DFT results

InGaZnO4 (R3m) with Ta on 6.25% of the Zn sites (7.7×10²⁰ cm⁻³), crystal with Ga and Zn in separate layers, periodic array of neutral dopants, at the undoped r2SCAN lattice, site symmetry m, no spin-orbit coupling; r²SCAN (remark: the same calculation in HSE06 missed its lab check); calculated change in the gap between the host-like VBM and CBM on doping -0.007 eV
hexagonal 2H-MoSe₂ (P63/mmc) with Se sites 2.08% occupied by Si (6.7×10²⁰ dopants/cm³), bulk layered crystal, periodic array of neutral dopants, at the undoped r2SCAN+rVV10 lattice, no spin-orbit coupling; HSE06 on r2SCAN+rVV10 geometries (remark: not checked against measurements; other states lie between the host-like edges); calculated change in the gap between the host-like VBM and CBM on doping 0.066 eV; calculated Eg between filled and empty bands (doped supercell, sampled k-points) 1.109 eV